Compound  System  Functional  Remark  Result
SiO2/4H-SiC(1-100) interface  C atom (bonded to 3 Si at 1.78 to 1.80 Å; 3.3 Å from the defect's centre; 1.2 Å into the 4H-SiC from the interface) at interstitial C (charge 0; 1.1 Å into the amorphous SiO2 from the interface) in a stack  r2SCAN ΔSCF on HSE06 geometries  atoms' shifts narrowly missed their lab check; one small model of the interface  C 1s CLS vs. the mean BE inside defect-free 4H-SiC -1.72 eV
Ar segregated at the Σ7 (21-30)[0001] symmetric tilt grain boundary in hcp Ru  one solute atom per 0.61 nm²  PBEsol  the same calculation in r2SCAN missed its lab check  lowest segregation energy, referenced to a substitutional site in bulk Ru (negative values favour segregation) -3.00 eV